First-principles data

At the r²SCAN+rVV10 level, tetragonal UTl$_{4}$Se$_{5}$ [#87] shows a minimum U–Se interatomic distance of 2.63 Å and a minimum Tl–Se interatomic distance of 3.10 Å.
According to DFT (r2SCAN), trigonal FePbIO$_{6}$ [#149] has a minimum I–O interatomic distance of 1.89 Å, a minimum Fe–O interatomic distance of 2.02 Å and a minimum Pb–O interatomic distance of 2.55 Å.
According to r²SCAN+rVV10, cubic RaCs$_{6}$Cl$_{8}$ [#225] has a minimum Ra–Cl interatomic distance of 3.13 Å and a minimum Cs–Cl interatomic distance of 3.47 Å.
According to r²SCAN+rVV10, ordered AgTe0.5Se0.5S [Cc, no. 9] has a minimum Te–S interatomic distance of 2.37 Å, a minimum Ag–S interatomic distance of 2.49 Å and a minimum Te–Se interatomic distance of 2.56 Å.